DFT results

According to TASK, Sn_In near the a-HfO$_2$/a-In$_2$O$_3$ interface (3.0 angstroms inside the In$_2$O$_3$ (amorphous) from interface 1) (remark: one site in one model; a metastable level in HSE06; includes a wider rearrangement of the stack; the same calculation in HSE06 missed its lab check) has a defect level (+3/+2) above E$_V$ of a-In$_2$O$_3$ of 1.00 eV.